Na-doped wurtzite Zn0.67Mg0.33O with 8.33% cation substitution and compensating O vacancies on 4.17% of O sites, stress-free, single Zn28Mg16Na4O46 special quasirandom structure, collective polarization reversal through the hexagonal-BN-like intermediate by r2SCAN (remark: the same calculation in r2SCAN+rVV10 missed its lab check; real films switch at far lower fields) → Ec (intrinsic, max. path slope, forward) 11.8 MV/cm, intrinsic coercive field for backward switching, from the steepest slope of the energy path 11.7 MV/cm
polar orthorhombic (Pca21) ZrO2 with Sc on 6.25% of the cation sites and Cl on 3.12% of the anion sites, stress-free, one quasi-random Zr30Sc2O62Cl2 cell, uniform polarization reversal with oxygen crossing the cation planes, through Pbcm by r2SCAN+rVV10 (remark: this method missed its lab check; real films switch at far lower fields) → Ec (intrinsic, max. path slope, forward) 12.1 MV/cm, intrinsic coercive field for backward switching, from the steepest slope of the energy path 11.7 MV/cm
vacancy-compensated Ba-doped Pca2₁ Hf0.5Zr0.5O2, Ba on 6.25% of cation sites and vacancies on 3.12% of O sites, 0% biaxially strained (111) film, disorder represented by a single Hf15Zr15Ba2O62 SQS, concerted polarization flip via Pbcm as the oxygens pass between cations from one side of their plane to the other by r2SCAN+rVV10 (remark: this method missed its lab check; real films switch at far lower fields) → Ec (intrinsic, max. path slope, forward) 17.7 MV/cm, intrinsic coercive field for backward switching, from the steepest slope of the energy path 16.1 MV/cm
polar orthorhombic (Pca21) ZrO2 with Ce on 12.5% of the cation sites, (111) film at +2% biaxial strain, one quasi-random Zr28Ce4O64 cell, uniform polarization reversal with the polar and spacer layers swapping roles by LDA (remark: the same calculation in r2SCAN+rVV10 missed its lab check; real films switch at far lower fields) → Ec (intrinsic, max. path slope, forward) 5.2 MV/cm, intrinsic coercive field for backward switching, from the steepest slope of the energy path 4.8 MV/cm
vacancy-compensated Sr-doped Pca2₁ Hf0.5Zr0.5O2, Sr on 3.12% of cation sites and vacancies on 1.56% of O sites, +1% biaxially strained (111) film, disorder represented by a single Zr16Hf15SrO63 SQS, concerted polarization flip via Pbcm as the oxygens pass between cations from one side of their plane to the other by r2SCAN (remark: the same calculation in r2SCAN+rVV10 missed its lab check; real films switch at far lower fields) → Ec (intrinsic, max. path slope, forward) 18.3 MV/cm, intrinsic coercive field for backward switching, from the steepest slope of the energy path 17.1 MV/cm
wurtzite GaN with Zn on 12.5% of the cation sites and Ge on 12.5% of the cation sites, stress-free, one quasi-random Ga36Zn6Ge6N48 cell, uniform polarization reversal through the layered hexagonal structure by r2SCAN (remark: the same calculation in r2SCAN+rVV10 missed its lab check; real films switch at far lower fields) → Ec (intrinsic, max. path slope, forward) 38.5 MV/cm, intrinsic coercive field for backward switching, from the steepest slope of the energy path 38.3 MV/cm
wurtzite AlN with Ca on 8.33% of the cation sites and Ti on 8.33% of the cation sites, (0001) film at +3% biaxial strain, one quasi-random Al40Ca4Ti4N48 cell, uniform polarization reversal through the layered hexagonal structure by LDA (remark: the same calculation in r2SCAN+rVV10 missed its lab check; real films switch at far lower fields) → Ec (intrinsic, max. path slope, forward) 15.3 MV/cm, intrinsic coercive field for backward switching, from the steepest slope of the energy path 14.0 MV/cm
polar Pca2₁ HfO2 with cation-site fractions of 3.12% Ca and 3.12% Mo, stress-free cell, one SQS of composition Hf30CaMoO64, uniform +P to -P reversal, polar ↔ spacer layers by r2SCAN+rVV10 (remark: this method missed its lab check; another path to the same state is lower; real films switch at far lower fields) → Ec (intrinsic, max. path slope, forward) 12.9 MV/cm, intrinsic coercive field for backward switching, from the steepest slope of the energy path 13.6 MV/cm
polar Pca2₁ ZrO2 with cation-site fractions of 3.12% Ge and 3.12% Ti, zero stress, single Zr30GeTiO64 SQS, homogeneous polarization switching via the tetragonal phase by r2SCAN+rVV10 (remark: this method missed its lab check; real films switch at far lower fields) → Ec (intrinsic, max. path slope, forward) 8.3 MV/cm, intrinsic coercive field for backward switching, from the steepest slope of the energy path 7.8 MV/cm
wurtzite AlN doped with Hf (6.25% of cation sites), charge-compensated by cation vacancies (2.08% of cation sites), (0001) film, +2% biaxial strain, Al44Hf3N48 SQS cell, homogeneous polarization switching via the h-BN-like structure by PBEsol (remark: the same calculation in r2SCAN+rVV10 missed its lab check; real films switch at far lower fields) → Ec (intrinsic, max. path slope, forward) 18.5 MV/cm, intrinsic coercive field for backward switching, from the steepest slope of the energy path 18.6 MV/cm
Hf0.5Zr0.5O2 (orthorhombic, Pca21, polar) with 6.25% of the anions replaced by S, zero stress, one Hf16Zr16O60S4 SQS supercell, coherent switching, oxygen moving across the cation planes, Pbcm pathway by r2SCAN (remark: the same calculation in r2SCAN+rVV10 missed its lab check; real films switch at far lower fields) → Ec (intrinsic, max. path slope, forward) 9.0 MV/cm, intrinsic coercive field for backward switching, from the steepest slope of the energy path 9.1 MV/cm
vacancy-compensated Nd-doped Pca2₁ HfO2, Nd on 6.25% of cation sites and vacancies on 1.56% of O sites, (001) film, -2% biaxial strain, Hf30Nd2O63 SQS cell, homogeneous polarization switching via the tetragonal phase by LDA (remark: the same calculation in r2SCAN+rVV10 missed its lab check; the tetragonal structure is distorted; real films switch at far lower fields) → Ec (intrinsic, max. path slope, forward) 23.2 MV/cm, intrinsic coercive field for backward switching, from the steepest slope of the energy path 13.6 MV/cm
vacancy-compensated Nd-doped Pca2₁ ZrO2, Nd on 6.25% of cation sites and vacancies on 1.56% of O sites, (111) film, -2% biaxial strain, Zr30Nd2O63 SQS cell, homogeneous polarization switching via the tetragonal phase by r2SCAN+rVV10 (remark: this method missed its lab check; real films switch at far lower fields) → Ec (intrinsic, max. path slope, forward) 8.8 MV/cm, intrinsic coercive field for backward switching, from the steepest slope of the energy path 4.4 MV/cm
Mg and Si co-doped wurtzite GaN (8.33% and 8.33% of cation sites, respectively), (0001) film, +2% biaxial strain, Ga40Mg4Si4N48 SQS cell, homogeneous polarization switching via the h-BN-like structure by LDA (remark: the same calculation in r2SCAN+rVV10 missed its lab check; real films switch at far lower fields) → Ec (intrinsic, max. path slope, forward) 35.9 MV/cm, intrinsic coercive field for backward switching, from the steepest slope of the energy path 34.7 MV/cm
polar Pca2₁ HfO2 with cation-site fractions of 6.25% Al and 6.25% Ta, (001) film, 0% biaxial strain, Hf28Al2Ta2O64 SQS cell, homogeneous polarization switching via the tetragonal phase by r2SCAN+rVV10 (remark: this method missed its lab check; the tetragonal structure is distorted; real films switch at far lower fields) → Ec (intrinsic, max. path slope, forward) 11.9 MV/cm, intrinsic coercive field for backward switching, from the steepest slope of the energy path 15.1 MV/cm
polar Pca2₁ ZrO2 with cation-site fractions of 3.12% Mg and 3.12% W, zero stress, single Zr30MgWO64 SQS, homogeneous polarization switching via the tetragonal phase by r2SCAN (remark: the same calculation in r2SCAN+rVV10 missed its lab check; real films switch at far lower fields) → Ec (intrinsic, max. path slope, forward) 5.7 MV/cm, intrinsic coercive field for backward switching, from the steepest slope of the energy path 9.7 MV/cm